Simulation summary

At the RPBE level, a single Cu atom adsorbed on Mo(211) (remark: the same calculation in r2SCAN+rVV10 missed its lab check on metal adatoms) shows an atomic adsorption energy with respect to the isolated atom (negative means binding) of -3.255 eV.

At the rev-vdW-DF2 level, cyclo[CH(CH3)CH2N(CH3)2SiO] adsorbed on Ni(111) shows a Bader charge on the adsorbate (net) of 0.72 e, a ΔWF on adsorption, 0.85 nm² per adsorbate of -2.31 eV and a highest harmonic vibrational frequency of the adsorbate of 3038 cm-1.

According to DFT-HSE06, the S<sub>O</sub>–B<sub>Si</sub> complex in low quartz (silicon(IV) oxide) (charge +2, spin 1/2, about C1 symmetry, nucleus: B with 3 O at 1.32 to 1.52 Å, part of the defect, 3.53 Å from the atom with the most spin) has a ¹¹B quadrupolar coupling constant C<sub>Q</sub> of 3.08 MHz, an electric field gradient asymmetry parameter of 0.87 and a net spin within the atom's Voronoi cell of 0.000 electrons.

According to rev-vdW-DF2, an ordered monolayer of the alcohol C10H5F17O (R-OH → RO* + H*, R = 1H,1H,2H,2H-perfluorodecyl, H* on a surface anion) on uncovered (110) surface of GeO<sub>2</sub> with the rutile structure (2.8 molecules/nm², 1 per cell) (remark: this kind of calculation missed its lab check; sensitive to the slab's thickness) has a molecular layer thickness, taken as the vertical distance from the uncoated surface's top atom to the layer's top atom, H not counted of 10.6 angstrom.

At the r²SCAN molecular dynamics level, the recoil ejection of Cu from the surface of pristine Cu(110) after an uptake of 11.2 Cl atoms nm⁻² (Cu pushed directly away from the surface along its normal, 3 Cu-Cu and 3 Cu-Cl bonds holding it, 0.84 Å beneath the uppermost atom, 0.72 nm² cell at 0 K) (remark: not checked against measurements) shows an estimated outward kinetic energy E<sub>k</sub> retained by CuCl after ejection by a recoil of 4.862 eV of 0.12 eV, an estimated outward kinetic energy E<sub>k</sub> retained by CuCl after ejection by a recoil of 5.148 eV of 0.42 eV, an estimated outward kinetic energy E<sub>k</sub> retained by CuCl after ejection by a recoil of 6.646 eV of 1.30 eV and an estimated outward kinetic energy E<sub>k</sub> retained by CuCl after ejection by a recoil of 7.51 eV of 1.35 eV.

At the rev-vdW-DF2 level, SiH<sub>4</sub>* on Si-terminated CoSi<sub>2</sub>(111) precovered by PF<sub>3</sub>* at 1.8 nm⁻² (supercell area of 1.12 nm²) (remark: this method missed its lab check on clean surfaces) shows an adsorption energy, with more negative values meaning stronger binding of -0.25 eV and a ΔΔE_ads vs. clean surface (positive = weaker binding) of -0.04 eV.

At the r²SCAN+rVV10 level, a (001)-oriented BaTiO<sub>3</sub>/BaZrO<sub>3</sub> perovskite superlattice (1 and 1 cation planes in turn, stress-free, space group Amm2, pseudocubic axes a ≤ b) (remark: not checked against measurements) shows an a-axis length of 4.151 angstrom, a b of 4.151 angstrom, a cell parameter along the c axis of 4.047 angstrom, a V/f.u. of 69.72 Å^3, an average cation–anion–cation bond angle between linked octahedra of 173.9 ° and a maximum deviation of the cell angles from 90° of 0.3 °.

According to LAK on r²SCAN geometries, an O atom (bonded to 4 Ga; 3.94 Å from the defect) at an O vacancy holding two H (charge +2; as one H on metal and a hydroxyl; the missing O was bonded to 3 Ga; nearest metals Ga at 1.8 Å, Ga at 2.1 Å, Ga at 2.1 Å, Ga at 3.1 Å and Ga at 3.6 Å) in amorphous In-Ga oxide (In:Ga = 1:5) (remark: such values missed their lab check; a learned potential made the glass) has a ¹⁷O quadrupole coupling constant (C_Q) of -3.09 MHz.

According to PBE0-D3(BJ)/SMD//B3LYP-D4, the cleavage of the Si–H bond in Si(SiH<sub>3</sub>)(OH)<sub>2</sub>-H (Si cluster model) by aqueous NH<sub>2</sub>O⁻ (3 additional explicit water molecules, 1 M etchant, associative mechanism) (remark: this method missed its lab check; the change with temperature is unreliable; a lower path may exist) has a base-10 logarithm of the per-bond Eyring rate in s⁻¹ at 80 °C and an etchant concentration of 1 mol L⁻¹ of 2.7.

At the PBEsol on HSE06 geometries level, the Ti<sub>Si</sub>–Cl<sub>C</sub> complex in 4H-carborundum (4H polytype, charge -1, spin 1, on the quasi-cubic site of C and the quasi-cubic site of Si, about Cs symmetry, nucleus: Si with 3 C at 1.82 to 1.84 Å and 1 Cl at 2.22 Å, 3.8 Å from the atom with the most spin, mean of 2 alike) shows a net spin within the atom's Voronoi cell of 0.038 electrons.

At the DFT-r2SCAN level, Ni<sub>2</sub>Al<sub>3</sub> [P-3m1] (D513, (10-11) plane sheared toward [-12-10], other stresses relaxed) (remark: the indices depend on the axes' setting, which may be turned 180° about c from the usual one) shows an elastic strain energy per atom at a shear strain of 21% of 158.7 meV atom⁻¹, an elastic strain energy per atom at a shear strain of 24.5% of 207.0 meV atom⁻¹, an elastic strain energy per atom at a shear strain of 28% of 256.3 meV atom⁻¹, an elastic strain energy per atom at a shear strain of 29.8% of 280.5 meV atom⁻¹ and an elastic strain energy per atom at a shear strain of 31.5% of 303.3 meV atom⁻¹.

At the HSE06-D3(BJ)//r²SCAN+rVV10 level, the etch step *Al + *NH2 + HF(g) → *Al-F + NH3(g) (HF turning NH2 into NH3; once the site has reacted with 2 HF) on AlN(10-10) (clean surface) (cell area 0.93 nm²) (remark: not checked against measurements) shows a reactant adsorption energy (negative if bound) of -1.17 eV and a net energy change from isolated reactants to isolated products of -0.49 eV.